1. trigonal Fe<sub>5</sub>Ge [P-3m1]: r2SCAN net magnetic moment 2.15 μB per atom
2. hexagonal PrRhIn [P-62m]: r2SCAN (remark: 4f moments left out) net magnetic moment 0.00 μB per atom
3. tetragonal Zr<sub>4</sub>PdGa [I422]: r2SCAN net magnetic moment 0.00 μB per atom
4. orthorhombic BaIrO<sub>2</sub> [Cmcm]: r2SCAN (remark: the magnetic order is undecided) net magnetic moment 0.00 μB per atom
5. orthorhombic TiNbMo [Fmm2]: r2SCAN net magnetic moment 0.00 μB per atom
6. CdSc<sub>2</sub>S<sub>4</sub> thiospinel: r²SCAN+rVV10 net magnetic moment 0.00 μB per atom
7. trigonal Sb<sub>2</sub>S [P-3m1]: r²SCAN+rVV10 net magnetic moment 0.00 μB per atom
8. MnGe2Se4 [P21/m]: r²SCAN+rVV10 net magnetic moment 0.00 μB per atom
9. KAuI4 [P21/c]: r²SCAN+rVV10 net magnetic moment 0.00 μB per atom
10. monoclinic Mg<sub>2</sub>CdSe<sub>3</sub> [Cc]: HSE06 net magnetic moment 0.00 μB per atom
11. orthorhombic La<sub>3</sub>Sn<sub>4</sub> [Cmcm]: r2SCAN net magnetic moment 0.00 μB per atom
12. trigonal Sc<sub>2</sub>PCl<sub>2</sub> [P-3m1]: r2SCAN net magnetic moment 0.00 μB per atom
13. Cd4ZnO5 [R3m]: HSE06 net magnetic moment 0.00 μB per atom
14. Lu15ScV16O64 [I-4m2]: r2SCAN net magnetic moment 0.00 μB per atom
15. cubic LiRh<sub>2</sub>Sb [Fm-3m]: r2SCAN net magnetic moment 0.00 μB per atom
16. cubic Ca<sub>2</sub>CuAl [Fm-3m]: r²SCAN+rVV10 net magnetic moment 0.00 μB per atom